Calculated properties

DFT-PBE gives B2 CuZr (under biaxial strain of -3% in the (111) plane) (remark: doubtful) a N(E) within ~0.2 eV of E_F of 1.242 states/eV per atom.
DFT (LDA) predicts that CoZnAsBr in R3m, no. 160 has a N(E) within ~0.2 eV of E_F of 0.357 states/eV per atom and an avg. Fermi velocity v_F of 3.636 10⁵ m/s.
DFT-PBEsol predicts that C15 YIr2 (under biaxial strain of -1% in the (001) plane) has a N(E) within ~0.2 eV of E_F of 0.603 states/eV per atom, a strain energy of 3.497 meV per atom and an average of the two in-plane principal stresses (tension taken as positive) of -3.237 GPa.
DFT-PBE gives ZrWN2 in P-6m2, no. 187 a N(E) within ~0.2 eV of E_F of 0.388 states/eV per atom.
DFT-PBE gives Cr6RuIrN2 in P4/mmm, no. 123 (under biaxial strain of +2% in the (001) plane) a N(E) within ~0.2 eV of E_F of 1.334 states/eV per atom, a strain energy of 15.63 meV per atom and an average of the two in-plane principal stresses (tension taken as positive) of 11.05 GPa.
TPSS gives MoPtP2F2 in P3m1, no. 156 (at 1.5 GPa) (remark: doubtful) a N(E) within ~0.2 eV of E_F of 0.426 states/eV per atom.
MS2 predicts that Ga-I (under biaxial strain of -3.6% in the (001) plane) has a N(E) within ~0.2 eV of E_F of 0.216 states/eV per atom.
DFT-PBE predicts that InBSb2 in P3m1, no. 156 has a N(E) within ~0.2 eV of E_F of 0.268 states/eV per atom and an avg. Fermi velocity v_F of 4.317 10⁵ m/s.